Simulation summary

Within PBEsol, Tm-doped monoclinic HfO2 (P21/c) with Tm on 12.5% of cation sites and charge-compensating vacancies on 3.12% of O sites (zero external stress, random alloy modelled by one Hf28Tm4O62 SQS) (remark: not checked against measurements; 4f levels left out) is found to have a calculated band gap (counting any defect levels) of 3.65 eV.
Within HSE06 on r²SCAN+rVV10 geometries, GaN in the flat-layer P6_3/mmc-type hexagonal structure (planarity imposed), 41.7% of cation sites occupied by Er (zero external stress, random alloy modelled by one Ga28Er20N48 SQS) (remark: this method missed its lab check; 4f levels left out) is found to have a calculated band gap (counting any defect levels) of 2.24 eV.